Compound & Space group & System & Theory & Remark & Result \\
\hline
amorphous gallium-zinc oxide (5:1 Ga:Zn) & - & H atom (of a hydroxyl; nearest O at 1.008 and 1.67 Å; its O has Ga at 1.93 Å (which has 4 O), Zn at 2.18 Å (3 O), Ga at 2.23 Å (5 O)) at interstitial H (charge -1; as a hydroxyl; nearest metals Ga at 2.4 Å, Ga at 2.6 Å, Zn at 2.6 Å, Ga at 2.7 Å and Zn at 2.9 Å) & HSE06 on r2SCAN geometries & such values missed their lab check, which had only other elements; a learned potential made the glass; metals trap two of the electrons; includes a lasting rearrangement of the glass & ²H quadrupolar coupling constant (C_Q) 0.177 MHz; quadrupolar asymmetry 0.04 \\
clean β-Si$_3$N$_4$(10$\bar{1}$0) surface & - & surface Si atom (bonded to 3 N, and to Cl of the adsorbate; 0.4 Å above the adsorbate-free surface's top heavy atom) beside reacted BCl3 (split into BCl2 (on N) and Cl (on Si)), adsorbed at an areal density of 0.76/nm² & PBEsol ΔSCF on r2SCAN+rVV10 geometries & its lab check passed, but had no case like this; other products may be lower & Si 2p3/2 BE (vs. E$_{vac}$ of the adsorbate-free surface, one-point calibration to experiment) 107.84 eV; ΔBE(Si 2p3/2) vs. the substrate peak 0.56 eV \\
OH-terminated α-Al$_2$O$_3$(0001) with 15.3 bridging OH nm⁻² & - & band of the O-H stretch of OH bonded to two Al (one mode per cell) at the reacting site after the step O-H* + Ru(EtCp)2 → O-Ru(EtCp)* + EtCpH, cell covering 1.4 square nanometres & rev-vdW-DF2 & the product may have lower forms & mean bond length ⟨r⟩ of the stretching bonds 0.972 angstrom \\
rutile TiO2 & P42/mnm & Mg on Ti's site next to Mg on Ti's site, charge -1, spin 1/2, about C1 symmetry, nucleus: O with 3 Ti at 1.90 to 2.01 Å, 2.53 Å from the atom with the most spin & DD-PBE0 on HSE06 geometries & this charge is never the stable one & a$_{iso}$(¹⁷O) -2.98 MHz; A$_{dip}$(¹⁷O) (A∥ = A$_{iso}$ + 2A_dip) -2.60 MHz; Voronoi spin population of the atom 0.013 electrons \\
PtAl$_2$ & Fm$\bar{3}$m, #225 & P$_{i}$ migration, P on a Pt site with the Pt atom pushed out at rest, highest saddle for 3D diffusion, P coordinated by 4 Al and 3 Pt, host Al displaced from lattice sites & r²SCAN & - & net Bader charge of phosphorus -1.04 e; V$_{Bader}$(P) 19.5 Å^3 \\
Zr_S in free-standing monolayer 2H-MoS$_2$ & - & - & r2SCAN+rVV10 & not checked against measurements & E$_f$(q=0) relative to hcp Zr and α-S 2.19 eV \\
gaseous Mn(OAc) & - & name: (acetato)manganese & binary-encounter-Bethe (BEB) theory on G0W0 levels//ωB97X-D3(BJ) & not checked against measurements & k$_{ion}$ (Maxwellian electrons, k$_{BT}$ = 2 eV) 5.7e-16 m³/s; k$_{ion}$ (Maxwellian electrons, k$_{BT}$ = 3 eV) 3.2e-15 m³/s; k$_{ion}$ (Maxwellian electrons, k$_{BT}$ = 5 eV) 1.7e-14 m³/s; k$_{ion}$ (Maxwellian electrons, k$_{BT}$ = 10 eV) 8e-14 m³/s \\
NH2 adsorbed on Ru/Si-terminated CsCl-type RuSi(110) precovered with 14.4 Si per nm² & - & 0.97 nm² cell & rev-vdW-DF2 & this method missed its lab check on clean surfaces; the surface itself rearranges & reaction energy of formation from gaseous NH$_3$ and gaseous H$_2$ -0.59 eV; shift in adsorption energy vs. the clean surface (positive if weaker) -0.28 eV \\
amorphous indium-zinc oxide (1:1 In:Zn) & - & Zn atom (with a share of the trapped electrons; neighbours O at 1.95, 1.98 and 2.05 Å; nearest metal In at 2.64 Å; 1.61 Å from the defect) at an O vacancy (charge 0; the missing O was bonded to 3 In and 1 Zn; nearest metals Zn at 1.6 Å, In at 2.0 Å, In at 2.0 Å, In at 2.9 Å and In at 3.1 Å) & r2SCAN ΔSCF & not checked against measurements; a learned potential made the glass & Zn 2p BE shift vs. mean Zn BE of the defect-free film 0.34 eV \\
uncovered (111) face of iridium & - & Si atom (in SiH; bonded to H, and to 3 Ir of the surface) of the adsorbed product of the step SiH3* → SiH2* + H* (earlier: SiH4 dissociates at its bond to H), adsorbed at an areal density of 0.98/nm² & RPBE ΔSCF on r2SCAN+rVV10 geometries & its lab check passed, but had no case like this; one H had left the Si atom beforehand, which the equation doesn't show; the product may have lower forms & E$_B$(Si 2p3/2) (E$_F$ = 0, calibrated to one experimental line) 99.64 eV \\
Rh(CH$_3$O)Cl$_2$ + CH$_3$OH → Rh(CH$_3$O)$_2$Cl + HCl (gas-phase protonolysis) & - & - & ωB97M-V//ωB97X-D3(BJ) & this method missed its lab check on transition metals' reaction enthalpies & enthalpy of reaction at 298 K 27.1 kJ mol⁻¹; reaction Gibbs energy Δ$_r$G at 100 °C and 1 bar 37.0 kJ mol⁻¹; reaction Gibbs energy Δ$_r$G at 200 °C and 1 bar 39.6 kJ mol⁻¹; reaction Gibbs energy Δ$_r$G at 300 °C and 1 bar 42.0 kJ mol⁻¹; reaction Gibbs energy Δ$_r$G at 400 °C and 1 bar 44.3 kJ mol⁻¹ \\
the reaction SiHCl3* → SiHCl2* + Cl* on Si-terminated tetragonal MoSi2(112) precovered with 4.0 PF3 per nm² & - & 1.24 nm² cell & optB88-vdW//rev-vdW-DF2 & the same calculation in rev-vdW-DF2 missed its lab check on clean surfaces' barriers; the layer has a lower arrangement that the search missed; the search may have missed a lower arrangement of the layer; any barrier to entering the layer is left out; only an estimate, as no saddle converged & apparent activation barrier, referenced to the gas-phase reactant 0.04 eV \\
Ge(100)-(2×1), with one SH and one H on each dimer, and every SH on the same side of the row & - & etch step (*Ge)2(*GeH)Ge(SH) + H2O(g) → (*Ge)2(*GeH)Ge(OH) + H2S(g) (H2O replacing SH), at a site where one Ge atom starts bonded to S at 2.26, Ge at 2.45, Ge at 2.46, Ge at 2.50 Å, 1.28 nm² cell & RPBE//r2SCAN+rVV10 & not checked against measurements & adsorption energy of the unreacted molecule (negative = exothermic) -0.06 eV; ΔE (separated reactants → separated products) 0.37 eV; lowest reaction energy found among the sites, separated reactants to separated products 0.31 eV; reaction energy from the separated reactants to the adsorbed products, before desorption 0.63 eV; energy change on desorption of the gaseous product -0.25 eV \\
Pt$_2$Al$_3$ & P$\bar{3}$m1, #164 & unsupported 0.21-nm-thick nanosheet with (01$\bar{1}$2) faces, made, 3-monolayer film, J ∥ [01$\bar{1}$$\bar{1}$], 300 K & PBEsol + non-self-consistent spin-orbit coupling on rescaled r2SCAN geometries & not checked against measurements; very sensitive to the Fermi level & ballistic Landauer conductance per unit width at μ − E$_F$ = -0.2 eV 0.419 G₀/nm; ballistic Landauer conductance per unit width at μ − E$_F$ = -0.1 eV 0.392 G₀/nm; ballistic Landauer conductance per unit width at μ − E$_F$ = +0.1 eV 1.08 G₀/nm; ballistic Landauer conductance per unit width at μ − E$_F$ = +0.2 eV 1.43 G₀/nm \\
CdTe (F-43m) with Br on 3.12% of the Te sites (4.5×10²⁰ cm⁻³) & - & periodic array of neutral dopants, at the undoped r2SCAN+rVV10 lattice, no spin-orbit coupling & HSE06 on r2SCAN geometries & this method missed its lab check & calculated band-gap change ΔE$_g$ for jellium electron doping of the pure host to the same carrier concentration -0.048 eV \\
CuInP$_2$S$_6$-type monolayer of AgSbP$_2$S$_6$ & - & second-lowest form kept from a search in a 2×1 cell, on the polar form's lattice, space group P21 & r2SCAN+rVV10 & not checked against measurements; it has no polar well; only roughly relaxed, and may have returned to the polar or another known form & relative energy (polar phase taken as zero) 1 meV per 10-atom cell; absolute electrostatic potential step across it 0.01 V; separation of the two outermost atomic planes 3.71 angstrom \\